DFT results

half-Heusler TaCoSn; r2SCAN meta-GGA; largest linear electro-optic coefficient 1.87 pm/V; max. electro-optic FOM (n³r) 160 pm/V; max. EO figure of merit n³r/εr (εr parallel to the field) 5.42 pm/V; refractive index 4.402
Ge1 Ni1 O3 (R-3, #148), T/K = 600; r2SCAN+U; phonon thermal conductivity (κph) 8.2 W/m·K; lattice thermal conductivity without isotope scattering 8.3 W/m·K; lattice thermal conductivity including grain-boundary scattering (100 nm grains) 5.7 W/m·K; thermal diffusivity of the lattice 2.1 mm²/s; isochoric heat capacity per unit volume 3.93 MJ/(m³ K); heat-capacity-weighted phonon–phonon linewidth in per cent of frequency 2.8
Ba1 Te4 Y2 (Pnma, #62), T/K = 600; r2SCAN+rVV10; 50% thermal conductivity accumulation frequency 35 cm-1; 90% thermal conductivity accumulation frequency 86 cm-1
potassium tetraperoxovanadate(V) (K3V(O2)4) (I-42m, #121); r2SCAN meta-GGA; average self-force constant of K 44 N/m; average self-force constant of V 616 N/m; average self-force constant of O 227 N/m
Be1 Cr1 Nd3 S7 (P6_3, #173), T/K = 300; r2SCAN meta-GGA; cutoff frequency for 50% of the phonon heat transport in 100 nm grains 48 cm-1; cutoff frequency for 90% of the phonon heat transport in 100 nm grains 175 cm-1
FeTa3(PO4)6 (R3); r2SCAN+U and HSE06; stiffness matrix element C11 147 GPa; stiffness matrix element C12 29.0 GPa; stiffness matrix element C13 50.6 GPa; stiffness matrix element C33 70.4 GPa; stiffness matrix element C44 54.9 GPa; stiffness matrix element C14 -11.7 GPa
βII-dilithium manganese silicate; r2SCAN+U; heat of formation -2.63 eV atom⁻¹
Cu3 K1 S2 (C2/m, #12); r2SCAN meta-GGA; phonon contribution to the Helmholtz free energy (T = 50 K) 28 meV/atom; phonon contribution to the Helmholtz free energy (T = 100 K) 22 meV/atom; phonon contribution to the Helmholtz free energy (T = 200 K) 0.0 meV/atom; phonon contribution to the Helmholtz free energy (T = 298 K) -34 meV/atom; phonon contribution to the Helmholtz free energy (T = 600 K) -181 meV/atom; phonon contribution to the Helmholtz free energy (T = 1000 K) -435 meV/atom
Ge2 S14 Y6 Zn1 (P3, #143); r2SCAN meta-GGA; static k value 16.7
orthorhombic dibarium silicate (Pnma, #62); r2SCAN meta-GGA; average self-force constant of Ba 102 N/m; average self-force constant of Si 730 N/m; average self-force constant of O 235 N/m
Na1 O6 Ru1 Sr3 (R-3c, #167), T/K = 300; r2SCAN meta-GGA; intragrain lattice thermal conductivity along a for a grain size of 100 nm 3.5 W/m·K; lattice thermal conductivity κL of an individual 100 nm crystallite along the b axis 3.5 W/m·K; κL along c in a single 100 nm grain 3.6 W/m·K
Ba2 H1 O3 Sc1 (I4mm, #107); r2SCAN meta-GGA; phonon contribution to the Helmholtz free energy (T = 50 K) 59 meV/atom; phonon contribution to the Helmholtz free energy (T = 100 K) 57 meV/atom; phonon contribution to the Helmholtz free energy (T = 200 K) 44 meV/atom; phonon contribution to the Helmholtz free energy (T = 298 K) 23 meV/atom; phonon contribution to the Helmholtz free energy (T = 600 K) -78 meV/atom; phonon contribution to the Helmholtz free energy (T = 1000 K) -269 meV/atom